{"compound": "a-Si₃N₄ with an areal density of 4.3 per nm² for NH₂ and 4.3 per nm² for NH", "system": "tricarbonyl(1,3-cyclohexadiene)ruthenium adsorbed on a full inhibitor layer of butanal (bound by butanal → C4H8O*; 0.9 per nm²), in-plane cell area 1.16 nm²", "method": "transition-state theory on rev-vdW-DF2//r2SCAN+rVV10", "remark": "not checked against measurements; one patch of a glass that a learned potential made; the slab has a lower form; with estimated vibrations", "Arrhenius activation energy of molecular desorption (250 °C) [eV]": 0.59, "log10 of the rate constant of molecular desorption in s⁻¹ (150 °C)": 11.1, "log10 of the rate constant of molecular desorption in s⁻¹ (250 °C)": 12.4}
{"compound": "methylated amorphous SiO₂ with 2.8 × 10¹⁴ Si-CH₃/cm² and 1.4 × 10¹⁴ OH/cm² (SiOCH model)", "system": "methanethiol adsorbed, in-plane cell area 1.45 nm²", "method": "transition-state theory on optB88-vdW//r2SCAN+rVV10", "remark": "not checked against measurements; one patch of a glass that a learned potential made; the slab may have a lower form", "Arrhenius activation energy of molecular desorption (250 °C) [eV]": 0.55, "log10 of the rate constant of molecular desorption in s⁻¹ (150 °C)": 9.0, "log10 of the rate constant of molecular desorption in s⁻¹ (250 °C)": 10.3, "log10 of the rate constant of molecular desorption in s⁻¹ (350 °C)": 11.1, "log10 of the rate constant of molecular desorption in s⁻¹ (450 °C)": 11.7}
{"compound": "a-Al₂O₃ with an OH site density of 7.2 sites/nm²", "system": "MoCl5 adsorbed on a full inhibitor layer of 1,2,4-triazole (bound by triazole + OH* → C2H2N3* + H2O; 2.7 per nm²), less one molecule per cell,, in-plane cell area 1.11 nm²", "method": "transition-state theory on r2SCAN+rVV10", "remark": "not checked against measurements; one patch of a glass that a learned potential made; the slab has a lower form; with estimated vibrations", "Arrhenius activation energy of molecular desorption (400 °C) [eV]": 1.72, "log10 of the prefactor of molecular desorption in s⁻¹ (400 °C)": 18.1, "log10 of the rate constant of molecular desorption in s⁻¹ (250 °C)": 1.5, "log10 of the rate constant of molecular desorption in s⁻¹ (400 °C)": 5.2, "log10 of the rate constant of molecular desorption in s⁻¹ (550 °C)": 7.6}
{"compound": "clean (110) surface of molybdenum", "system": "tris(tert-butoxy)(hydroxy)silane adsorbed, in-plane cell area 1.12 nm²", "method": "transition-state theory on optB88-vdW//r2SCAN+rVV10", "remark": "not checked against measurements; crowded by its periodic images; the adsorbed molecule has a nearly broken bond", "Arrhenius activation energy of molecular desorption (250 °C) [eV]": 1.74, "log10 of the rate constant of molecular desorption in s⁻¹ (150 °C)": -0.2, "log10 of the rate constant of molecular desorption in s⁻¹ (250 °C)": 3.8, "log10 of the rate constant of molecular desorption in s⁻¹ (350 °C)": 6.4, "log10 of the rate constant of molecular desorption in s⁻¹ (450 °C)": 8.3}